At the hybrid DFT (HSE06) level, rhombohedral LaAcMo2N6 [R3, no. 146] shows a theoretical direct band gap of 2.21 eV. At the hybrid DFT (HSE06) level, AuOCl [R-3] shows a theoretical direct band gap of 2.50 eV. At the r²SCAN+U+rVV10 level, rhombohedral TiVMo2O6 [R3, no. 146] shows a theoretical direct band gap of 1.25 eV. At the DFT (r2SCAN) level, monoclinic Sm(OH)S·H2O [Cm, no. 8] (remark: 4f levels left out) shows a theoretical direct band gap of 4.02 eV. At the HSE06+D3 level, cubic Ag3SBr [Pm-3m, no. 221] shows a theoretical direct band gap of 2.85 eV, a calculated density of 6.49 g/cm^3 and an energy above the convex hull of competing phases of 90 meV per atom. According to hybrid DFT (HSE06), trigonal Be(OH)2 [P3_1, no. 144] has a theoretical direct band gap of 7.25 eV. At the r²SCAN+rVV10 level, hexagonal BaGa(BO3)F2 [P6_3/m, no. 176] shows a theoretical direct band gap of 6.43 eV. According to hybrid DFT (HSE06), triclinic PdSe2Br6 [P-1, no. 2] has a theoretical direct band gap of 2.35 eV.